First-principles data

According to HSE, interstitial-type O defect near the interface of an orthorhombic HfO2(100) layer on non-crystalline SiO2 (0.1 Å into the orthorhombic HfO2 from interface 1, bonded to 1 Hf + 1 O at charge +1, bonded to 1 Hf + 1 Si at charge -2) (remark: one site in one model; this method missed its lab check) has a transition level above valence band of amorphous SiO2 (0/-2) of 2.73 eV and a transition level below conduction band of amorphous SiO2 (0/-2) of 4.74 eV.